Simulation summary

Within HSE, ordered CdSe0.25S0.75 (Pm-3m) is found to have a calculated minimum vertical gap between the valence and conduction bands of 1.69 eV, a calculated band gap including spin-orbit coupling of 0.71 eV, a calculated density of 6.19 g cm⁻³ and an E_hull (compound itself excluded from the hull) of 153 meV atom⁻¹.